Nb₂As (Pmma) by r2SCAN meta-GGA → Nb 4d orbital occupancy per atom 4.3, Nb 4d-band center vs. EF (occupied states) -2.69 eV, As 4s orbital occupancy per atom 1.4, As 4s-band center vs. EF (occupied states) -12.66 eV, As 4p orbital occupancy per atom 3.5, As 4p-band center vs. EF (occupied states) -4.93 eV
Hf₃O (P6₃22) by r2SCAN meta-GGA → Hf 5d orbital occupancy per atom 2.9, Hf 5d-band center vs. EF (occupied states) -1.95 eV, O 2p orbital occupancy per atom 4.8, O 2p-band center vs. EF (occupied states) -7.58 eV
orthorhombic hydrogen chloride by r²SCAN+rVV10 → H 1s orbital occupancy per atom 0.4, barycentre of the filled part of the H 1s band referenced to the valence band edge Ev -4.70 eV, Cl 3p orbital occupancy per atom 5.3, barycentre of the filled part of the Cl 3p band referenced to the valence band edge Ev -1.66 eV
NpLaBa₂O₆ (P2₁/c) by r²SCAN+U → Np 6d orbital occupancy per atom 1.6, barycentre of the filled part of the Np 6d band referenced to the valence band edge Ev -3.77 eV, Np 5f orbital occupancy per atom 3.6, barycentre of the filled part of the Np 5f band referenced to the valence band edge Ev -1.67 eV, O 2p orbital occupancy per atom 4.8, barycentre of the filled part of the O 2p band referenced to the valence band edge Ev -2.82 eV
InCu₄Tb (F4̄3m) by r2SCAN meta-GGA → In 5p orbital occupancy per atom 2.8, In 5p-band center vs. EF (occupied states) -2.80 eV
Ga₂Ba₅Sb (I4/mcm) by r2SCAN meta-GGA → Ba 5p orbital occupancy per atom 6.0, Ba 5p-band center vs. EF (occupied states) -14.41 eV, Ga 4s orbital occupancy per atom 1.5, Ga 4s-band center vs. EF (occupied states) -5.58 eV, Ga 4p orbital occupancy per atom 3.1, Ga 4p-band center vs. EF (occupied states) -1.09 eV
Bi₂TlMg₂Rb (P4mm) by r²SCAN+rVV10 → Rb 4p orbital occupancy per atom 6.0, barycentre of the filled part of the Rb 4p band referenced to the valence band edge Ev -11.99 eV, Tl 6s orbital occupancy per atom 1.9, barycentre of the filled part of the Tl 6s band referenced to the valence band edge Ev -5.82 eV, Tl 6p orbital occupancy per atom 1.3, Bi 6s orbital occupancy per atom 1.8
Zn₅TaTi₄ (P4/mmm) by r2SCAN meta-GGA → Ti 3d orbital occupancy per atom 3.2, Ti 3d-band center vs. EF (occupied states) -1.47 eV, Ta 5d orbital occupancy per atom 4.5, Ta 5d-band center vs. EF (occupied states) -2.09 eV, Zn 3d orbital occupancy per atom 9.9, Zn 3d-band center vs. EF (occupied states) -7.26 eV
Zn₄Ni (I4/m) by r2SCAN meta-GGA → Ni 3d orbital occupancy per atom 9.1, Ni 3d-band center vs. EF (occupied states) -1.89 eV, Zn 3d orbital occupancy per atom 10, Zn 3d-band center vs. EF (occupied states) -7.94 eV
V₂Ta₂TiB₆ (Cmmm) by r2SCAN meta-GGA → Ti 3d orbital occupancy per atom 2.9, Ti 3d-band center vs. EF (occupied states) -3.17 eV, Ta 5d orbital occupancy per atom 4.0, Ta 5d-band center vs. EF (occupied states) -3.54 eV, V 3d orbital occupancy per atom 3.9, V 3d-band center vs. EF (occupied states) -2.46 eV
C₂O₂N₂Br₂ (P2₁2₁2₁) by r²SCAN+rVV10 → C 2p orbital occupancy per atom 2.4, barycentre of the filled part of the C 2p band referenced to the valence band edge Ev -5.84 eV, O 2p orbital occupancy per atom 4.2, barycentre of the filled part of the O 2p band referenced to the valence band edge Ev -4.66 eV, N 2p orbital occupancy per atom 2.8, barycentre of the filled part of the N 2p band referenced to the valence band edge Ev -5.66 eV
lithium dysprosium tungstate (P2/c) by r2SCAN meta-GGA → Dy 5d orbital occupancy per atom 1.1, barycentre of the filled part of the Dy 5d band referenced to the valence band edge Ev -2.93 eV, W 5d orbital occupancy per atom 3.0, barycentre of the filled part of the W 5d band referenced to the valence band edge Ev -3.87 eV, O 2p orbital occupancy per atom 4.8, barycentre of the filled part of the O 2p band referenced to the valence band edge Ev -2.13 eV
CrVP₂ (Pmc2₁) by r2SCAN meta-GGA → V 3d orbital occupancy per atom 4.0, V 3d-band center vs. EF (occupied states) -2.10 eV, Cr 3d orbital occupancy per atom 5.0, Cr 3d-band center vs. EF (occupied states) -2.48 eV, P 3p orbital occupancy per atom 3.8, P 3p-band center vs. EF (occupied states) -3.80 eV
AuAg₄Sb (Pm) by r2SCAN meta-GGA → Ag 4d orbital occupancy per atom 9.9, Ag 4d-band center vs. EF (occupied states) -4.80 eV, Au 5d orbital occupancy per atom 9.8, Au 5d-band center vs. EF (occupied states) -4.18 eV, Sb 5s orbital occupancy per atom 1.8, Sb 5s-band center vs. EF (occupied states) -9.34 eV
Eu₇H₁₂Br₂ (P6̄) by r2SCAN meta-GGA → Eu 5d orbital occupancy per atom 1.3, barycentre of the filled part of the Eu 5d band referenced to the valence band edge Ev -4.22 eV, Eu 4f orbital occupancy per atom 6.9, barycentre of the filled part of the Eu 4f band referenced to the valence band edge Ev -0.19 eV, H 1s orbital occupancy per atom 1.2, barycentre of the filled part of the H 1s band referenced to the valence band edge Ev -4.12 eV
YPd4Ga8 (I4/mmm) by r2SCAN meta-GGA → Ga 4p orbital occupancy per atom 2.1, Ga 4p-band center vs. EF (occupied states) -4.14 eV